Calculations on Zr3Pt2CuAl3 (space group P-62m) with DFT-r2SCAN yield a states at the Fermi level per eV per atom of its element (Zr 4d) of 0.93, a states at the Fermi level per eV per atom of its element (Pt 5d) of 0.20, a states at the Fermi level per eV per atom of its element (Cu 3d) of 0.084 and a states at the Fermi level per eV per atom of its element (Al 3p) of 0.22.